gas-phase reaction SnMe3(OiPr) → SnMe3(OH) + propene | transition-state theory on PBE0-D3(BJ) (remark: not checked against measurements) | log10[k∞(200 °C)/s⁻¹]: -13.9 | log10[k∞(300 °C)/s⁻¹]: -9.1 | log10[k∞(400 °C)/s⁻¹]: -5.6
bond cleavage in isolated OAc⁻ giving CO₂ + CH₃⁻, parent molecule: the neutral radical of the acetato ligand | ωB97M-V//ωB97X-D3(BJ) (remark: not checked against measurements) | ΔE_diss(0 K): 2.56 eV